Computed values

| crystal | system | method | remark | result |
|---|---|---|---|---|
| SiCl4 adsorbed on clean Si(100)-(2×2), primitive cell, buckled dimers | coverage 0.85 per nm², intact | rev-vdW-DF2//r²SCAN+rVV10 | the same calculation in r2SCAN+rVV10 missed its lab check; at best metastable, as a reacted form is lower in r2SCAN+rVV10 | adsorption energy E_ads (negative = exothermic) -0.43 eV |
| vacant O site in amorphous In–Zn oxide (In:Zn = 1:3) | 153-atom sample no. 6 | r²SCAN + transition-state theory | a learned potential made the glass; not checked against measurements; corrected for the glass's own relaxation | activation energy of diffusion for the defect in the +2 charge state, 100–400 °C 1.40 eV; log10 of the diffusion pre-exponential factor D0 in cm²/s, charge state +2, 100 to 400 °C -0.3 |
| C2H2 on bare C54-phase TiSi2(001) | coverage 0.64 per nm², intact | r²SCAN+rVV10 | the thin slab distorts; the surface is metastable, as it has a lower form; some Bader basins are ill defined | Q_Bader(adsorbate), net -1.86 e |
| amorphous In-Ga mixed oxide with a molar In-to-Ga ratio of 2:1 | In atom (bonded to 7 O at 2.11 to 2.64 Å), defect-free, quenched sample 2 | r²SCAN with semicore states | such values missed their lab check, which had only other elements; a learned potential made the glass | ¹¹⁵In quadrupolar coupling constant C_Q -174 MHz |
| aqueous cleavage of the Si-O bond of Si(OH)2(O⁻)-OSiH3 (a cluster model of SiO2 in an alkali) by water | 3 further explicit waters, in pure water, associative path | r²SCAN-D4/SMD//B3LYP-D4 | this method missed its lab check | G_rel of the reactant complex (RC) at 25 °C, with the infinitely separated reactants set to zero -27.4 kJ/mol; Gibbs free energy change at 25 °C from the separated reactants to transition state 1 (Si-O bond-forming step) 25.0 kJ/mol; free energy of the adduct intermediate relative to the isolated reactants at 25 °C 1.8 kJ/mol; ΔG of TS2 vs. separated reactants (Si–O cleavage, 25 °C) 21.0 kJ/mol; ΔG of the product complex vs. separated reactants (25 °C) -29.3 kJ/mol |
| e + Hf(OH) → Hf+ + OH- + e (ion-pair production, gas phase) | - | PBE0-D3(BJ)//ωB97X-D3(BJ) | not checked against measurements; an atom's spin-orbit lowering may be too small | 0 K thermochemical threshold energy 10.55 eV |
| gas-phase reaction SiH3(OMe) → SiH4 + HCHO | - | CCSD(T)//PBE0-D3(BJ) | not checked against measurements | reaction enthalpy change, ΔH_rxn (298 K) 167.0 kJ/mol |
| (100)-oriented β-ZrF4 surface | reaction Zr(tfac)* + 3 F* → Zr vacancy + ZrF3(tfac)(g) (tfac = trifluoroacetylacetonate) at a top Zr atom (originally bonded to 6 F), 1.54 nm² cell | r²SCAN+rVV10 | not checked against measurements | etch product desorption energy 4.18 eV |
| wz-AlN with a cation-site B concentration of 4.17% | stress-free, one quasi-random Al46B2N48 cell | DFT-HSE06 | - | c-axis longitudinal acoustic velocity with piezoelectric stiffening 11.25 km s⁻¹ |
| amorphous oxide with a metal composition of In:Ga:Zn = 2:3:1 | Ga atom (bonded to 4 O; 2.54 Å from the defect) at interstitial H (charge -1; as a hydroxyl; nearest metals Ga at 2.5 Å, Ga at 2.6 Å, Ga at 2.6 Å, In at 2.9 Å and In at 2.9 Å) | DFT-r2SCAN | such values missed their lab check; a learned potential made the glass; it may ionize in a larger cell; metals trap two of the electrons, and in HSE06 such forms are almost never as stable as charge +1 | ⁷¹Ga quadrupolar coupling constant C_Q -29.7 MHz; η (EFG) 0.89 |
| InGaZnO4 in a low-density amorphous state at 4.75 g/cm³ | O atom (neighbours Zn at 1.91 Å (which has 4 O), Zn at 1.96 Å (4 O), In at 2.09 Å (5 O)), defect-free, quenched sample 2, 1 eV broadening, energy scale calibrated to ZnO's measured peak | LAK with a full core hole on r²SCAN geometries | not checked against measurements; a learned potential made the glass | σ_peak (O K-edge absorption, 1st of 2 peaks) 0.92 Mb; peak absorption cross section at the oxygen K edge (2nd peak out of 2) 0.56 Mb |
| α-AlF3(01-12) at its fivefold site | ligand transfer F* + BCl3 → Cl* + BFCl2, which hands Cl to a top Al atom (originally bonded to 5 F), 1.92 nm² cell | HSE06-D3(BJ)//r²SCAN+rVV10 | r2SCAN+rVV10 missed its lab check on barriers; a lower path may exist; the saddle may be that of another motion | barrier height measured from the adsorbed state 0.50 eV; energy of the transition state relative to the isolated reactants -0.48 eV; reverse barrier height referenced to the adsorbed products -0.01 eV |